DFT results

Compound  Symmetry  System  Theory  Remark  Result
reaction Ir(CH3C(O)CHC(CH2)O)* → Ir* + CH3C(O)CHC(CH2)O* on Si-terminated IrSi(011) (axes b < a < c)  -  -  harmonic transition-state theory on r2SCAN+rVV10//rev-vdW-DF2  the same calculation in rev-vdW-DF2 missed its lab check on barriers; the surface itself rearranges; the barrier may be too low, as DFT didn't follow the whole path; DFT didn't follow the whole path  log10 of the forward rate constant in s⁻¹ (200 °C) -1.4; log10 of the forward rate constant in s⁻¹ (300 °C) 1.1; log10 of the forward rate constant in s⁻¹ (400 °C) 2.9; log10 of the backward rate constant in s⁻¹ (300 °C, per site at unit coverages) 0.4
water interstitial (H2O or 2 OH) in amorphous In-Ga-Zn oxide of atomic ratio In:Ga:Zn = 1:1:4  -  at a site beside a void where it rests at charge 0 as two hydroxyls, with O bonded to Zn at 2.06 Å, Zn at 2.14 Å, In at 2.20 Å, and O bonded to Zn at 2.06 Å, In at 2.20 Å, Fermi level at the conduction band minimum, against water vapour  DFT-HSE06  a learned potential made the glass; not checked against measurements, and a related check on crystals missed; without dispersion; one site in one model  formation energy (charge 0) -1.12 eV
Mo2SbS2  P21/m  r2SCAN structure, axes b < a < c  PBEsol + Boltzmann transport with a constant relaxation time  the same calculation in r2SCAN missed its lab check on Hall coefficients for a constant mean free path; so anisotropic that a polycrystal's value can lie far from the mean  ordinary weak-field Hall coefficient at 295 K (negative if electron-like) (averaged over directions) 1.51 ×10⁻¹⁰ m³/C
regular Si-O bond near the interface of HfO2/SiO2 on Si(001)  -  1.7 Å into the amorphous SiO2 from interface 1, the upper (001) face of Si against SiO2, total charge 0, reaction: among the atoms of Si-O + H2, a step that breaks Hf-H and H-H and forms O-H and Si-H  DFT-r2SCAN  one path at one site in one model; not checked against measurements  energy of the initial state relative to the neutral site alone and H2 in the gas -0.26 eV; energy of the final state relative to the neutral site alone and H2 in the gas 1.77 eV
C2H4/Rh(211)  -  -  RPBE//rev-vdW-DF2  the same calculation in rev-vdW-DF2 missed its lab check on binding energies  harmonic free energy of adsorption at 10 Pa (200 °C) 0.25 eV; harmonic free energy of adsorption at 10 Pa (300 °C) 0.49 eV; harmonic free energy of adsorption at 10 Pa (400 °C) 0.73 eV
step in which adsorbed CH3C(O)CHCCHC and adsorbed O react to give adsorbed CH2C(O)CHCCHC and adsorbed OH on Ru(0001)  -  -  rev-vdW-DF2  this method missed its lab check; the barrier may be too low, as DFT didn't follow the whole path  activation barrier from the separately adsorbed reactants 1.53 eV
gaseous AlCl3(OH2)  -  name: aquatrichloroaluminium  ωB97X-D3(BJ)  -  zero-point energy 0.831 eV; lowest harmonic wavenumber 106 cm-1; highest harmonic wavenumber 3865 cm-1
regular In–O bond near the a-SiO2/a-InGaZnO4 interface (model 2)  -  0.4 Å into the amorphous SiO2 from interface 1, total charge 0, reaction: among the atoms of In-O + H2, a step that breaks H-H and forms In-H and O-H  RPBE + transition-state theory with a kT/h prefactor  one path at one site in one model; a more direct path may be much lower; not checked against measurements  log10 of the zero-point-corrected forward rate per second (at 125 °C) -7.6; log10 of the zero-point-corrected forward rate per second (at 400 °C) 1.0
dissociative electron attachment to gas-phase WClBr4 yielding WBr4⁻ + Cl  -  -  B2GP-PLYP-D3(BJ)//ωB97X-D3(BJ)  not checked against measurements  thermochemical threshold energy at 0 K 0.65 eV
a free-standing (101) film of 12 cation layers cut from polar orthorhombic (Pca21) HfO2  -  polar axis c, with 1 × (F⁻ added on the positive face and O replaced by F on the negative face) per 36 Å² cell  LDA on r2SCAN+rVV10 geometries  not checked against measurements  surface energy (mean of both faces, relative to the crystal and free HF and H2O at 0 K) 1.3 J/m²; energy relative to the bulk monoclinic (P21/c) phase and free HF and H2O at 0 K 289.4 meV per cation; energy of the crystal that it was cut from relative to the bulk monoclinic (P21/c) phase 48.6 meV per cation; energy change from the bare film (per pair of charges put on the faces, taking up HF and giving off H2O, negative if favorable) -4.950 eV; vacuum level at the polarization's positive face minus that at its negative face -0.42 eV
diamond cubic Si  Fd-3m  Al on Si's site next to Au on Si's site, net spin 1 μB at charge +1 and 2 μB at charge 0  r2SCAN + one-dimensional multiphonon theory with HSE06 coupling  the spin is unsure; the carrier changes its orbital on the way; depends on the cell's size; from an extrapolated curve; such values missed their lab check badly, and real capture can be far faster  direct multiphonon capture cross-section at 300 K (hole capture at charge 0) 2.1e-14 cm²
amorphous multicomponent oxide with In, Ga and Zn cations in a mole ratio of 1:3:2  -  O atom (neighbours Zn at 1.85 Å (which has 4 O), Ga at 1.85 Å (4 O), Ga at 1.88 Å (4 O)), undefected host, quenched structure no. 4, broadening width 1 eV, energies corrected to reproduce the experimental peak in ZnO  r2SCAN with half a core hole  not checked against measurements; a learned potential made the glass  peak cross-section of the O K-edge absorption (1st of 2 peaks) 1.24 Mb; peak cross-section of the O K-edge absorption (2nd of 2 peaks) 0.52 Mb
Mg5Hg3  P63/mcm, No. 193  after r2SCAN structural relaxation  PBEsol + Boltzmann transport with a constant mean free path  not checked against measurements  transverse orbital magnetoresistance Δρ/ρ (averaged over three axes, with field times mean free path at 100 T nm) 7.0 %; transverse orbital magnetoresistance Δρ/ρ (averaged over three axes, with field times mean free path at 1000 T nm) 110 %; longitudinal orbital magnetoresistance Δρ/ρ (averaged over three axes, with field times mean free path at 100 T nm) 3.6 %; longitudinal orbital magnetoresistance Δρ/ρ (averaged over three axes, with field times mean free path at 1000 T nm) 37 %
bare Mo(110)  -  MoO2Cl2 adsorbed on a full inhibitor layer of butylphosphonic acid (bound by BuPO3H2 → PC4H10O3* + ½ H2; 5.9 per nm²), 1.54 nm² cell, gas at 10 Pa  transition-state theory on r2SCAN+rVV10  not checked against measurements; the adsorbed precursor is ionized, so this holds only at about one per cell; with estimated vibrations  log10 of the equilibrium fractional coverage by the intact molecule, ignoring reactions (400 °C) -7.7
gaseous S3  -  name: trisulfur  ωB97M-V//ωB97X-D3(BJ)  not checked against measurements  adiabatic ionization energy (the cation is rearranged) 8.98 eV; vertical electron affinity 2.34 eV
diffusion of the Si self-interstitial in bulk CoSi2  -  -  DFT-PBEsol  the same calculation in r2SCAN missed its lab check; the defect's lowest form includes an antisite, and might come apart  migration barrier 2.79 eV
amorphous In-Ga-Zn oxide (In:Ga:Zn = 1:3:6)  -  O atom (neighbours Ga at 1.86 Å (which has 4 O), Ga at 1.91 Å (3 O), Zn at 1.92 Å (4 O); 3.08 Å from the defect) at an O vacancy holding one H (charge 0; as H on metal; the missing O was bonded to 1 Ga and 3 Zn; nearest metals Ga at 1.8 Å, Zn at 1.9 Å, Zn at 2.4 Å, Zn at 2.7 Å and Ga at 2.9 Å)  DFT-r2SCAN  a learned potential made the glass; it may ionize in a larger cell; this form is never the stable one in HSE06  net s spin on the atom (in its PAW sphere) 0.013 electrons; net p spin on the atom (in its PAW sphere) 0.064 electrons
the gas-phase dissociation Cu(PMe3)⁺ → Cu + PMe3⁺  -  -  ωB97M-V//ωB97X-D3(BJ)  not checked against measurements  dissociation energy at 0 K 3.55 eV
gas-phase dissociative electron attachment e⁻ + InMe2I → InMe2 + I⁻  -  -  CCSD(T)//ωB97X-D3(BJ)  not checked against measurements  thermochemical threshold energy at 0 K 0.22 eV
tetragonal polymorph of Hf0.5Zr0.5O2 (P42/nmc) with germanium replacing 3.12% of the host cations  -  fully relaxed, single Zr16Hf15GeO64 SQS  r2SCAN+rVV10  -  effective coordination number of Ge 4.0; mean bond length of Ge 1.792 Å; effective coordination number of Hf 6.5; mean bond length of Hf 2.134 Å; effective coordination number of Zr 6.7; mean bond length of Zr 2.151 Å
low quartz (SiO2)  -  Ge dopant on a Si site, charge -1, spin 1/2, about C1 symmetry, nucleus: Si with 4 O at 1.58 to 1.63 Å, 3.22 Å from the atom with the most spin  PBEsol on HSE06 geometries  a lower, rearranged state exists  net spin on the atom (in its Voronoi cell) 0.006 electrons
the Al adatom on fcc Al(100)  -  ideal cut  DFT-r2SCAN  not checked against measurements  Vineyard attempt frequency 0.58 THz; magnitude of the saddle's imaginary frequency 1.1 THz
fluorinated rutile SnO2(110), with 4.7 terminal F and 4.7 bridging F per nm², after replacing 4.7 O per nm² by 2 F each  -  removal of one surface atom as SnF4(g), 1.29 nm² cell  r2SCAN+rVV10  not checked against measurements; a rebuilt layer, which a real surface needn't reach; an upper bound; sensitive to the slab's thickness  removal energy (at the easiest site found, with any ligands taken from the surface) 1.77 eV
sinoite (Si2N2O)  -  Ti dopant on a Si site, charge -1, spin 1/2, about C1 symmetry, nucleus: Si with 1 O at 1.63 Å and 3 N at 1.67 to 1.74 Å, 3.01 Å from the atom with the most spin  r2SCAN on HSE06 geometries  the isotropic part lacks core polarization  isotropic ²⁹Si hyperfine coupling a -36.7 MHz; axial ²⁹Si hyperfine coupling b (A∥ = a + 2b) -1.64 MHz